[r2SCAN+rVV10] EuGe2-type calcium disilicide(01-11): work function φ = 4.0 eV
[r²SCAN] hexagonal NaBC(0001) in P6_3/mmc: work function φ = 3.0 eV
[r2SCAN+rVV10] Y4ZrN5 in I4/m, (001) surface: work function φ = 1.9 eV
[r2SCAN+rVV10] orthorhombic InTa2S4(010) in Imm2: work function φ = 4.3 eV
[r2SCAN+rVV10] monoclinic ZrTeS(001) in P2_1/m: work function φ = 5.2 eV
[r²SCAN] orthorhombic TaMoN2(001) in Pmmn: work function φ = 3.6 eV
[r²SCAN] orthorhombic La3AgSn3(114) in Cmcm: work function φ = 3.4 eV
[r²SCAN] orthorhombic Ca3PtN(001) in Pnma: work function φ = 2.6 eV
[RPBE] monoclinic Ni3IrSi4(001) in P2_1/m, spin-unpolarized: work function φ = 4.4 eV
[r²SCAN] khatyrkite (copper dialuminide), (211) facet: work function φ = 4.2 eV
[r²SCAN] Sc12Co6In in Im-3, (310) surface: work function φ = 3.5 eV
[r²SCAN] hexagonal LaCu5Sn(10-10) in P6_3/mmc: work function φ = 4.1 eV